At the PBEsol+SOC level, Hf2ZrNbO8 (Pmm2) ((010) biaxial strain, ε = -2.4%) (remark: doubtful) shows an electronic DOS in a window of about ±0.4 eV centered on the Fermi energy of 0.244 states/eV per atom.

According to PBE+D3(BJ), VW2MoS8 (P3m1) (pressure: 0.5 GPa) has an electronic DOS in a window of about ±0.4 eV centered on the Fermi energy of 0.159 states/eV per atom, a spin polarisation near the Fermi level of -22.12 % and a highest spin magnetic moment among all atomic sites of 0.708 μB.

According to LDA, Pb6Si5C (P3m1) (constrained to the Sn6Si5C lattice) has an electronic DOS in a window of about ±0.4 eV centered on the Fermi energy of 0.418 states/eV per atom.

At the r2SCAN level, NbHf7Si8 (Pmmm) shows an electronic DOS in a window of about ±0.4 eV centered on the Fermi energy of 0.458 states/eV per atom.

According to PBE, Ni4SeTe3 (P-3m1) (ordered, space group P-3m1, 25% unlike pairs) (remark: doubtful: the average over energy may be far from the value at the Fermi level itself, and can even change the other way) has an electronic DOS in a window of about ±0.4 eV centered on the Fermi energy of 0.691 states/eV per atom.

According to LDA, Ta2MoCo9 (R3m) (-1.6% biaxial strain in the (0001) plane) has an electronic DOS in a window of about ±0.4 eV centered on the Fermi energy of 0.942 states/eV per atom, a strain energy per atom of 11.62 meV/atom and a mean in-plane normal stress in the tension-positive convention of -10.89 GPa.

According to PBE, HfVO4 (P-421m) has an electronic DOS in a window of about ±0.4 eV centered on the Fermi energy of 0.369 states/eV per atom, a spin polarisation near the Fermi level of 98.22 % and a highest spin magnetic moment among all atomic sites of 1.027 μB.

At the PBEsol level, YBCO (YBa2Cu3O7) (+1.5% shear strain between [010] and [100]) shows an electronic DOS in a window of about ±0.4 eV centered on the Fermi energy of 0.313 states/eV per atom, a strain energy per atom of 0.833 meV/atom and a tangential stress of 1.350 GPa.

According to PBEsol, Hf2VN3 (P-3m1) (-1.2% biaxial strain in the (11-20) plane) has an electronic DOS in a window of about ±0.4 eV centered on the Fermi energy of 0.481 states/eV per atom, a strain energy per atom of 4.176 meV/atom and a mean in-plane normal stress in the tension-positive convention of -5.299 GPa.

At the PBE level, NbW3S4Se4 (P3m1) shows an electronic DOS in a window of about ±0.4 eV centered on the Fermi energy of 0.199 states/eV per atom.

At the PBEsol level, Nb3Al3C5 (P63/mmc) (pressure: 5 GPa) shows an electronic DOS in a window of about ±0.4 eV centered on the Fermi energy of 0.288 states/eV per atom.

At the PW91 level, TaW4GeSi9 (I4mm) ((001) biaxial strain, ε = +1%) shows an electronic DOS in a window of about ±0.4 eV centered on the Fermi energy of 0.196 states/eV per atom.

At the PBEsol level, Zr3VO8 (Pm-3m) shows an electronic DOS in a window of about ±0.4 eV centered on the Fermi energy of 0.213 states/eV per atom, a spin polarisation near the Fermi level of 99.73 % and a highest spin magnetic moment among all atomic sites of 0.920 μB.

At the LDA level, FeBi (Cmcm) (remark: not the ground state; doubtful: the average over energy may be far from the value at the Fermi level itself, and can even change the other way) shows an electronic DOS in a window of about ±0.4 eV centered on the Fermi energy of 1.403 states/eV per atom.

According to PBE, TaTi5C4Si2 (P-3m1) has an electronic DOS in a window of about ±0.4 eV centered on the Fermi energy of 0.301 states/eV per atom.

According to PBEsol, Mn5C2 (C2/c) has an electronic DOS in a window of about ±0.4 eV centered on the Fermi energy of 1.102 states/eV per atom.

At the PBEsol level, CrNbN2 (P4/mmm) (nonmagnetic calculation) shows an electronic DOS in a window of about ±0.4 eV centered on the Fermi energy of 0.993 states/eV per atom and a total energy with respect to the ferromagnetically initialized calculation of 395.9 meV per Cr atom.

At the LDA level, SiC (silicon carbide) (P3m1) shows an electronic DOS in a window of about ±0.4 eV centered on the Fermi energy of 0.117 states/eV per atom.

At the LDA level, CdO (P3121) (on the lattice of HgO) (remark: doubtful) shows an electronic DOS in a window of about ±0.4 eV centered on the Fermi energy of 0.057 states/eV per atom.

According to r2SCAN, Co3Pt2Cu3Al8 (Pmm2) has an electronic DOS in a window of about ±0.4 eV centered on the Fermi energy of 0.291 states/eV per atom, a spin polarisation near the Fermi level of 1.76 % and a highest spin magnetic moment among all atomic sites of 0.887 μB.

At the LDA level, delta-molybdenum mononitride (P63mc) ([0001], [1-100] shear strain component = +6.75%) (remark: doubtful: the cells may differ in a second way, such as a distortion that only some of them made, so their differences needn't come from the stated change) shows an electronic DOS in a window of about ±0.4 eV centered on the Fermi energy of 0.421 states/eV per atom.

According to r2SCAN, ThReB4 (Cmmm) ((001) biaxial strain, ε = -1%) has an electronic DOS in a window of about ±0.4 eV centered on the Fermi energy of 0.222 states/eV per atom, a strain energy per atom of 3.743 meV/atom and a mean in-plane normal stress in the tension-positive convention of -5.547 GPa.

At the PBEsol level, cubic dititanium carbide shows an electronic DOS in a window of about ±0.4 eV centered on the Fermi energy of 0.527 states/eV per atom.

At the optB88-vdW level, Hf2Si4C3Ge3 (P3m1) shows an electronic DOS in a window of about ±0.4 eV centered on the Fermi energy of 0.288 states/eV per atom.